Calculated properties

r2SCAN gives an O atom (bonded to 2 In and 1 Zn; 3.08 Å from the defect) at an O vacancy (charge +2; the missing O was bonded to 2 Ga and 1 Zn; nearest metals Ga at 1.8 Å, Zn at 1.9 Å, Ga at 2.7 Å, Ga at 2.7 Å and Ga at 3.4 Å) in a-In–Ga–Zn–O with cation ratio In:Ga:Zn = 2:1:1 (remark: such values missed their lab check; a learned potential made the glass) a C_Q (e²qQ/h) of ¹⁷O of 4.64 MHz and an electric-field-gradient (EFG) asymmetry η of 0.51.
optB86b-vdW on r2SCAN geometries predicts that vacancy-mediated migration of Os in Ti in #194 (on the Ti sublattice, in a pair with one Ti vacancy) (remark: the same calculation in r2SCAN missed its lab check on differences between solutes; a lower path may be missing) has an intrinsic diffusion activation energy (equilibrium vacancies) of 2.77 eV and an extrinsic diffusion activation energy (fixed vacancy concentration) of 0.59 eV.
RPBE at r2SCAN's lattice predicts that an As vacancy defect neighboring a H interstitial defect (Vac(As)–H(i)) in cubic AlAs (orthorhombic C_2v center, charge q = 0) (remark: the cell may be too small; may depend on the cell's size and k-points) has an average H–Al bond length over 2 bonds to the defect H of 1.821 angstrom.
HSE06 on r2SCAN geometries gives an In atom (bonded to 5 O; 3.22 Å from the defect) at an O vacancy (charge 0; the missing O was bonded to 2 In and 1 Ga; nearest metals Ga at 1.5 Å, In at 1.6 Å, In at 2.3 Å, In at 3.2 Å and In at 3.5 Å) in amorphous In-Ga-Zn oxide (In:Ga:Zn = 10:1:1) (remark: such values missed their lab check, which had only other elements; a learned potential made the glass) an indium-115 quadrupolar coupling C_Q of -299 MHz.
optB88-vdW//rev-vdW-DF2 predicts that nitrogen loss from adsorbed N2O (N2O* → NO* + N*) on the Ru(0001) slab carrying 1.9 preadsorbed C5H4Me groups per nm² (slab area 1.59 × 10⁻¹⁴ cm² per cell) (remark: not checked against measurements) has a ΔrE for separately adsorbed species of -2.17 eV.
ωB97M-V//ωB97X-D3(BJ) gives Si(CH3)2(OH)2 + H2O → Si(CH3)(OH)3 + CH4 (gas-phase protonolysis) (remark: this method missed its lab check on activation energies) an enthalpic barrier at 298 K from infinitely separated reactants along the singlet reaction path of 163.1 kJ/mol.
r2SCAN+rVV10 predicts that a surface Zr atom (bonded to 6 O, and to O of the adsorbate; 1.6 Å below the adsorbate-free surface's top heavy atom) beside intact adsorbed N2O on hydroxylated (-111) face of monoclinic-phase ZrO2 bearing 4.5 bridging OH groups per square nanometer (at a coverage of 0.75/nm²) has a shortest Zr–O bond of 2.00 angstrom, a largest bond length d(Zr–O) of 2.32 angstrom and an interatomic distance of the Zr-O bond (substrate to adsorbate) of 2.60 angstrom.
PBEsol ΔSCF on r2SCAN+rVV10 geometries gives a C atom (in C2H6Al; bonded to 3 H and Al; one of 2 alike) of the adsorbed product of the step AlMe3 → AlMe2* + Me* on bare Ge(100), with buckled dimers (p(2×2)) (coverage 0.78 per nm²) (remark: not checked against measurements; the product may have lower forms) a C 1s core-level shift (CLS) referenced to C coordinated by 3 H and Al in the free AlMe3 molecule of -1.72 eV.
r2SCAN+rVV10 on rev-vdW-DF2 geometries predicts that an ordered monolayer of the carboxylic acid C5H10O2 (R-COOH → RCOO* + ½ H2, R = butyl) on clean ZrN(100) surface (2-molecule cell, 3.82 molecules/nm²) (remark: this kind of calculation missed its lab check; such changes were mostly too negative) has a Φ_coated − Φ_uncoated of 0.27 eV.
HSE06 predicts that an In vacancy near the interface of Al2O3 on an In-terminated InP(001) surface (site 6.5 Å inside InP from interface 1, where the upper (001) face of InP, terminated by cations, meets Al2O3, with 4 P nearest neighbours) (remark: one site in one model; this method missed its lab check) has an isotropic P-31 hyperfine parameter of the atom with the largest spin population, charge -2 of 304.2 MHz.
r2SCAN predicts that substitutional Mn on the Al site at the Σ5(210)[001] symmetric tilt grain boundary of CsCl-type RuAl (boundary loaded with 2.51 solute atoms per nm²) has a shortest Mn-Ru contact of 2.57 angstrom, a shortest Mn-Al contact of 2.74 angstrom, a shortest Mn–Mn interatomic distance of 2.98 angstrom, an expansion normal to the boundary relative to the clean boundary of 0.02 angstrom and a Mn solute magnetic moment of 3.35 Bohr magnetons.
HSE06 gives Sn on Si's site next to interstitial N in diamond cubic Si in Fd-3m (net spin 0 μB at charge +1 and 1 μB at charge 0) (remark: such values missed their lab check) a spectral width of the emission at T = 0 K (e⁻ capture, initial q = +1) of 0.11 eV and a FWHM at 0 K of the luminescence from hole capture by a centre of charge 0 of 0.11 eV.
r2SCAN on HSE06 geometries predicts that Ca on Hf's site next to a vacancy of O in monoclinic HfO2 in P21/c (charge -1, spin 1/2, on the O site with 3 Hf at a mean 2.08 Å, about C1 symmetry, nucleus: Ca with 6 O at 2.18 to 2.35 Å, part of the defect, 4.01 Å from the atom with the most spin) (remark: the isotropic part lacks core polarization) has an isotropic hyperfine coupling constant a_iso of ⁴³Ca of -19.5 MHz and an anisotropic ⁴³Ca hyperfine constant b (A∥ = a + 2b) of -2.35 MHz.
RPBE+D4 predicts that B substituting for Si at the coincidence interface of Pnma NiSi(010) with two sheets of graphene (1.13 nm² per solute atom, 4:21 coincidence of surface unit cells, 12.6° in-plane rotation, strain in graphene of 2.4% and 1%) (remark: not checked against measurements; an idealized interface, with no sites tried inside the graphene) has a segregation energy at the most stable site, relative to a substitutional site in bulk NiSi (negative = favorable segregation) of -0.51 eV.
r2SCAN predicts that La migration by the vacancy mechanism in TaC in Fm-3m (on Ta's site, paired with a vacancy of Ta, rich limits set by the pure elements or spontaneous vacancies, ignoring other compounds) (remark: this method missed its lab check; diffusion in real samples may be far faster) has an activation energy for diffusion including vacancy formation in the tantalum-rich limit of 7.48 eV and an activation energy for diffusion including vacancy formation in the carbon-rich limit of 6.85 eV.
harmonic transition-state theory on RPBE//rev-vdW-DF2 gives the reaction SiH3Cl* → SiH3* + Cl* on Si-terminated tetragonal MoSi2(112) precovered with 5.6 I per nm² (1.24 nm² cell) (remark: the surface itself rearranges; the barrier may be too high, as the path starts above the reactants' lowest state; the layer rearranges into a higher form than its reference, and a lower one may exist; the search may have missed a lower arrangement of the layer) a log10 of the forward rate constant in s⁻¹ at 200 °C of -16.5, a log10 of the forward rate constant in s⁻¹ at 300 °C of -11.7, a log10 of the forward rate constant in s⁻¹ at 400 °C of -8.3 and a log10(k_rev/s⁻¹) at 300 °C, per site at unit coverages of 3.5.